First-principles data

G0W0@r2SCAN + r2SCAN relaxation energies predicts that the point defect Cu_i in B-Nb2O5 (remark: a lower state may be missing; less sure for a partly filled d or f shell; an unsure finite-size correction; the carriers may be the host's own; a charge may not be stable; the host's gap is unsure; a doubtful quasiparticle; not converged with the cell's size; not checked against measurements) has a transition level above valence band (+5/+4) of 0.07 eV.
DD-RSH-CAM gives the point defect F_S in tungstenite (WS2) in P6_3/mmc (remark: this method missed its lab check) a transition level above valence band (+1/0) of 0.63 eV, a transition level below conduction band (+1/0) of 0.98 eV, a transition level above valence band (0/-1) of 1.36 eV and a transition level below conduction band (0/-1) of 0.26 eV.
DD-r2SCAN gives the point defect Cu_Si in Si (most stable geometry for each charge state) (remark: the spin is unsure) a transition level above valence band (0/-1) of 0.45 eV, a pressure coefficient of the transition level's height above the valence band (0/-1) of -5 meV/GPa and a pressure coefficient of the transition level's depth below the conduction band (0/-1) of -12 meV/GPa. Experimentally, Si (Fd-3m) has a defect level above the valence band of 0.49 eV (for Cu, acceptor, 0/- level).
hybrid DFT (HSE06) predicts that F on O's site next to a vacancy of Ga in beta-Ga2O3 in C2/m (in its lowest form at each charge) (remark: not checked against measurements) has a transition level above valence band (0/-1) of 1.21 eV, a pressure coefficient of the transition level's height above the valence band (0/-1) of -14 meV/GPa and a pressure coefficient of the transition level's depth below the conduction band (0/-1) of 60 meV/GPa.
r2SCAN+rVV10 predicts that Br on S's site in free-standing monolayer 1T-PtS2 (remark: such values missed their lab check) has a transition level above valence band (+1/0) of 1.04 eV, a transition level below conduction band (+1/0) of 1.02 eV, a transition level relative to the vacuum level (+1/0) of -5.64 eV, a transition level above valence band (0/-1) of 2.05 eV, a transition level below conduction band (0/-1) of 0.01 eV and a transition level relative to the vacuum level (0/-1) of -4.63 eV.
rev-vdW-DF2 gives substitutional defect Zn_Mo in an unsupported 2H-MoSe2 sheet one monolayer thick (remark: such values missed their lab check) a transition level above valence band (-1/-2) of 1.74 eV, a transition level below conduction band (-1/-2) of -0.24 eV and a transition level relative to the vacuum level (-1/-2) of -3.80 eV.
hybrid DFT (HSE06) gives La on Si's site in 3C-SiC in F-43m (remark: less sure for a partly filled d or f shell; not checked against measurements) a transition level above valence band (+1/0) of 0.70 eV, a transition level below conduction band (+1/0) of 1.53 eV, a transition level above valence band (0/-1) of 1.32 eV and a transition level below conduction band (0/-1) of 0.91 eV.
dielectric-dependent range-separated hybrid r2SCAN gives Cl on Se's site in free-standing monolayer InSe (remark: depends on the cell's size; such values missed their lab check) a transition level above valence band (0/-1) of 2.33 eV, a transition level below conduction band (0/-1) of 0.84 eV and a transition level relative to the vacuum level (0/-1) of -4.61 eV.
r2SCAN with HSE06 band edges gives interstitial Cl in ScAl7N8 in Cm (an ordered alloy) (remark: a lower state may be missing; not converged with the cell's size; an unsure finite-size correction; the host's gap may be too narrow; the guest may have taken a host atom's site) a transition level above valence band (+3/+2) of 0.83 eV and a transition level below conduction band (+3/+2) of 4.51 eV.
r2SCAN+rVV10 with spin–orbit coupling predicts that substitutional As on the S site in freestanding 1T-ZrS2 monolayer (remark: such values missed their lab check) has a transition level above valence band (+2/+1) of 0.32 eV, a transition level below conduction band (+2/+1) of 1.17 eV, a transition level relative to the vacuum level (+2/+1) of -6.44 eV, a transition level above valence band (+1/-1) of 0.57 eV, a transition level below conduction band (+1/-1) of 0.93 eV and a transition level relative to the vacuum level (+1/-1) of -6.19 eV.
r2SCAN with HSE06 band edges gives interstitial Cu in ferroelectric LiNbO3 in R3c (remark: a lower state may be missing; less sure for a partly filled d or f shell; the host's gap is unsure; the guest may have taken a host atom's site) a transition level above valence band (+3/+2) of 1.97 eV, a transition level below conduction band (+3/+2) of 3.06 eV, a transition level above valence band (+2/+1) of 2.93 eV and a transition level below conduction band (+2/+1) of 2.10 eV.
r2SCAN+rVV10 with HSE06 band edges + a hydrogenic model with r2SCAN's band mass gives the point defect Cl_i in InAs (remark: a lower state may be missing; spin-orbit coupling matters here, and is left out; this method missed its lab check) a transition level above valence band (+1/0) of 0.42 eV and a transition level below conduction band (+1/0) of 0.00 eV.
DD-PBE0 on r2SCAN geometries predicts that interstitial In in amorphous Al3O3N (cell average, taking the minimum-energy configuration from each cell) (remark: not checked against measurements; a learned potential made the glass) has a transition level above valence band (+3/+1) of 3.10 eV.
DD-RSH-CAM predicts that the point defect Co_C in cubic diamond (C) (remark: less sure for a partly filled d or f shell; this method missed its lab check) has a transition level above valence band (+1/0) of 1.82 eV, a transition level below conduction band (+1/0) of 3.73 eV, a transition level above valence band (0/-1) of 3.06 eV, a transition level below conduction band (0/-1) of 2.49 eV, a transition level above valence band (-1/-2) of 4.28 eV and a transition level below conduction band (-1/-2) of 1.28 eV.
r2SCAN+rVV10 predicts that substitutional Ni on the Hf site in freestanding 1T-HfS2 monolayer (remark: the carrier is lower when delocalised; such values missed their lab check) has a transition level above valence band (+2/+1) of -0.34 eV, a transition level below conduction band (+2/+1) of 1.97 eV, a transition level relative to the vacuum level (+2/+1) of -7.05 eV, a transition level above valence band (+1/0) of -0.57 eV, a transition level below conduction band (+1/0) of 2.19 eV and a transition level relative to the vacuum level (+1/0) of -7.28 eV.
HISS predicts that interstitial H in monoclinic HfO2 in P21/c (net spin 1 μB at charge 0 and 0 μB at charge -1) (remark: one charge is never the lowest (negative U); this method missed its lab check) has a transition level above valence band (0/-1) of 3.30 eV and a transition level below conduction band (0/-1) of 3.28 eV.
hybrid DFT (HSE06) predicts that Si on N's site next to a vacancy of N in β-Si3N4 in P63/m (on the N site with 3 Si neighbours at a mean 1.74 Å and the N site with 3 Si neighbours at a mean 1.74 Å, net spin 0 μB at charge 0 and 1 μB at charge -1, in a metastable form at charge 0) (remark: one charge is never the lowest (negative U)) has a transition level above valence band (0/-1) of 2.88 eV and a transition level below conduction band (0/-1) of 2.89 eV.
r2SCAN with HSE06 band edges + a polaron self-interaction correction gives Ca on Ga's site in ZnInGaO4 in R3m (remark: the host's gap may be too narrow; this method missed its lab check) a transition level above valence band (0/-1) of 0.86 eV and a transition level below conduction band (0/-1) of 2.16 eV.
G0W0@r2SCAN + r2SCAN relaxation energies predicts that the point defect N_i in polar orthorhombic ZrO2 (remark: a lower state may be missing; the host's gap may be too narrow; not converged with the cell's size; not checked against measurements) has a transition level above valence band (+3/+1) of 1.48 eV, a transition level above valence band (+1/0) of 2.41 eV and a transition level above valence band (0/-1) of 2.80 eV.
G0W0@r2SCAN + r2SCAN relaxation energies gives vanadium (V, which isn't a vacancy) on Ti's site in anatase TiO2 in I41/amd (remark: less sure for a partly filled d or f shell; the host's gap is unsure; not converged with the cell's size; not checked against measurements) a transition level above valence band (+1/0) of 2.31 eV.
HSEsol predicts that the As_Ge–Vac_Ge pair in rutile GeO2 (most stable geometry for each charge state) (remark: not checked against measurements) has a transition level above valence band (-2/-3) of 1.71 eV, a pressure coefficient of the transition level's height above the valence band (-2/-3) of 9 meV/GPa and a pressure coefficient of the transition level's depth below the conduction band (-2/-3) of 43 meV/GPa.
r2SCAN+rVV10 on r2SCAN geometries gives interstitial Ga in amorphous Si3N4 (cell average, taking the minimum-energy configuration from each cell) (remark: not checked against measurements; a learned potential made the glass; the guest binds to a flaw of the glass in some cells) a transition level above valence band (+3/+1) of 0.68 eV.
hybrid DFT (HSE06) gives the point defect Ni_i in orthorhombic GeAsSe in Pnna (remark: a lower state may be missing; less sure for a partly filled d or f shell; this method missed its lab check) a transition level above valence band (+1/0) of 1.49 eV and a transition level below conduction band (+1/0) of 0.82 eV.
rev-vdW-DF2 gives interstitial Ga inside the layer in free-standing monolayer GaTe (remark: such values missed their lab check) a transition level above valence band (+1/-1) of 1.02 eV, a transition level below conduction band (+1/-1) of 0.43 eV and a transition level relative to the vacuum level (+1/-1) of -4.47 eV.